## ordered Sn<sub>0.5</sub>Si<sub>0.5</sub>O<sub>2</sub> (space group P2), +0.8% biaxial strain in the (100) plane
DFT (PBEsol) results
strain energy: 0.179 meV per atom
avg. in-plane stress (+ = tension): 0.448 GPa

## InAlTe3 (space group P63/mmc), at 4 GPa
PET-OMat-S (machine-learned potential) results
volume: 29.9 Å³/atom

## delta-molybdenum mononitride (space group P6<sub>3</sub>mc), -1% biaxial strain in the (0001) plane
DFT (PBE) results
electronic DOS in a window of about ±0.4 eV centered on the Fermi energy: 0.412 states/eV per atom

## BaSrNiWO<sub>6</sub> (space group F-43m), -0.8% uniaxial strain along [001]
DFT (PBEsol) results
total magnetic moment per atom: 0.20 Bohr magnetons per atom